Calculated properties

otherwise clean Si(001)-(2×1) surface, reaction I* + H* → HI(g) (recombinative desorption) at the two atoms of one dimer (Si-I and Si-H), 2.36 nm² surface cell by r2SCAN+rVV10 (remark: not checked against measurements) -> net reaction energy to the desorbed, separated products 3.04 eV
quartz (SiO₂) (No. 154), C substitutional on O paired with a S substitutional on O, charge 0, atom: S with 1 C at 1.78 Å and 2 Si at 2.16 to 2.23 Å, part of the defect by PBEsol ΔSCF on r2SCAN geometries (remark: such values missed their lab check, which had only other elements) -> S 2p binding energy minus that of sulfur substituting for oxygen in charge state 0 1.59 eV
TiO₂:Nd (rutile, 2 Nd_Ti + 1 V_O in 8 f.u.), space group P1, lowest-energy configuration sampled, fully relaxed at zero pressure, a ≤ b in the parent rutile frame by r2SCAN+rVV10 (remark: not checked against measurements; the rutile cell is partly reconstructed) -> lattice parameter a 4.957 angstrom, lattice constant b 5.022 angstrom, unit cell parameter c 3.096 angstrom, formula unit volume V_fu 37.64 Å³, maximum lattice angle deviation from 90° 11.2 degrees
gas-phase reaction Sc(N(CH3)2)3 → ScH(N(CH3)2)2 + CH3NCH2 by ωB97M(2)//PBE0-D3(BJ) (remark: the same calculation in ωB97M-V missed its lab check on main-group barriers; the saddle lies below the separated products) -> enthalpy of activation at 298 K for a single step 112.2 kJ mol⁻¹
bare Rh(111), C atom (in C4H13NSi2; bonded to 3 H and Si; one of 4 alike) of reacted SiMe3(NHSiMe3) (split into C4H13NSi2 (on Rh) and 2 × CH3 (on Rh)), coverage 1.01 per nm² by r2SCAN on r2SCAN+rVV10 geometries (remark: other products may be lower) -> ground-state q_Bader(C) -0.81 e, difference between the highest and lowest initial-state C 1s shifts of like atoms 0.31 eV
amorphous ternary oxide containing indium and gallium in a mole ratio of 2 to 1, O atom (neighbours Ga at 1.87 Å (which has 3 O), Ga at 2.08 Å (6 O), In at 2.19 Å (5 O), In at 2.39 Å (6 O); 2.68 Å from the defect) at an O vacancy (charge +1; the missing O was bonded to 2 In and 1 Ga; nearest metals Ga at 1.8 Å, In at 2.2 Å, In at 2.6 Å, In at 3.2 Å and In at 3.4 Å) by DFT (r2SCAN) (remark: a learned potential made the glass; it may ionize in a larger cell; this form is never the stable one in HSE06) -> spin-up minus spin-down s-electron count in the atomic PAW sphere 0.007 electrons, n_p↑ − n_p↓ within the atomic PAW sphere 0.044 electrons
silicon nitride cluster model Si(NHSiH₃)₂(NH₂)-NHSiH₃ in the second intermediate state of its Si–N bond-breaking reaction with HF in water, 3 further explicit waters, etchant at 1 mol/L, associative path; at this point: adduct by B3LYP-D4/C-PCM -> Si–N(leaving group) distance 2.042 angstrom, d(Si–F) of the new bond 1.735 angstrom, angle between the newly formed bond and the leaving-group bond 180 degrees
amorphous In-Zn oxide (In:Zn = 1:1), O atom (bonded to 1 In and 3 Zn at 1.95 to 2.42 Å), defect-free, quenched sample 4 by LAK on r2SCAN geometries (remark: such values missed their lab check; a learned potential made the glass; the sign means little, as η is near 1) -> ¹⁷O quadrupole coupling constant (C_Q) 3.67 MHz